Computed values

Al3B5N5P3 (No. 8), two-dimensional crystal, 1 ML; rVV10; formation enthalpy -0.57 eV atom⁻¹
α-Na2UO4, (100)-oriented surface, film thickness 8.5 Å; r²SCAN; ionisation energy 5.99 eV
Ba4Zn4N (I4/mmm), Rb substituting for Ba, 1 in 16; HSE; density of electronic states g(E) within roughly 0.4 eV on either side of the Fermi level 0.623 states/eV per atom
BeZnSeTe (Pmm2), neutral Te vacancy, 32-atom cell, from the pure elements; GGA-PBEsol; ΔEf 2.73 eV
Ba2LaRuS3O3 (No. 42); r²SCAN; average S nearest-neighbor distance 2.404 Å
CeO (No. 225), (001)-oriented surface, film thickness 12.3 Å; LDA (remark: doubtful: it includes the strain energy of another functional's geometry); surface energy per unit area 1.46 J m⁻²
CoPt2Ni (No. 166); r²SCAN; formation enthalpy -0.09 eV atom⁻¹
YNi6Ge6 (No. 191), (10-11)-oriented surface, film thickness 7.7 Å; GGA-PBEsol; density of electronic states g(E) within roughly 0.2 eV on either side of the Fermi level 0.685 states/eV per atom
Ni2InSn (No. 25), neutral tin-on-indium antisite defect (next to 1 In, 6 Ni and 2 Sn), vs. pure elements, 24 atoms/cell; MS1 (remark: doubtful: it includes the strain energy of another functional's geometry); ΔEf -0.11 eV
GaAl2P3 (No. 186), neutral missing phosphorus atom (next to 4 Al), vs. pure elements, 36 atoms/cell; r²SCAN; ΔEf 4.72 eV
Sc3SiSe2 (No. 71); MVS; density of electronic states g(E) within roughly 0.4 eV on either side of the Fermi level 0.323 states/eV per atom
Ir5InGa4 (No. 123), (110)-oriented surface, film thickness 8.5 Å; GGA-PBEsol; density of electronic states g(E) within roughly 0.2 eV on either side of the Fermi level 0.490 states/eV per atom